DFT results

| compound | symmetry | functional | bulk elastic modulus [GPa] |
|---|---|---|---|
| Rh5AuGa4 | R-3m | r²SCAN | 202 |
| Mn2NbS6 | C2/m | r²SCAN | 28 |
| LiSnF5 | C2/c | r²SCAN | 20 |
| MnGa3 | P4_2/mnm | r²SCAN | 81 |
| NaI3O8 | P-4 | r²SCAN | 19 |
| Sm4Cd3 | R-3 | r²SCAN | 51 |
| V3Zn2N | P4_132 | r²SCAN | 210 |
| TlGeS2 | Pnma | r²SCAN+rVV10 | 24 |
| Ca2Cu6P5 | I4/mmm | r²SCAN | 106 |
| Ga2IrO6 | P4_2/mnm | r²SCAN | 229 |
| Al3O3N | R-3m | r²SCAN | 234 |
| monoclinic yttrium niobate | - | r²SCAN | 150 |
| CaSc2H7 | I4/mmm | r²SCAN | 82 |
| YPt2In | P6_3/mmc | r²SCAN+rVV10 | 141 |
| half-Heusler LiCdSb | - | r²SCAN | 42 |
| hexagonal potassium antimonide | - | r²SCAN | 13 |